According to DFT (r2SCAN), an O atom (bonded to 1 In and 2 Ga; 3.04 Å from the defect) at an O vacancy holding two H (charge 0; as two H on metals; the missing O was bonded to 2 In and 2 Zn; nearest metals In at 2.0 Å, Zn at 2.2 Å, In at 2.3 Å, Zn at 2.5 Å and Zn at 3.5 Å) in low-density amorphous InGaZnO$_4$ (5.53 g/cm³) (remark: not checked against measurements; a learned potential made the glass; with the core hole its sign may differ) has an initial-state O 1s core-level shift (CLS) from the mean O binding energy in the defect-free film of 0.44 eV and an O 1s binding energy shift without final-state effects, relative to the same atom in the absence of the defect of -0.02 eV.